At the r²SCAN+rVV10 level, the etch step (*Si)SiHCl2 + HCl(g) → *SiH + SiHCl3(g) (HCl breaking the last Si-Si back bond) on Si(111), with one H on each top Si atom (1.15 nm² cell) shows a Si-Cl distance at the transition state (a bond that the reaction forms) of 2.66 Å, a Si-H distance at the transition state (a bond that the reaction forms) of 1.78 Å, a Cl-H distance at the transition state (a bond that the reaction breaks) of 1.75 Å, a Si-Si distance at the transition state (a bond that the reaction breaks) of 2.60 Å and a lower bound on the transition state's imaginary frequency of 702 cm-1.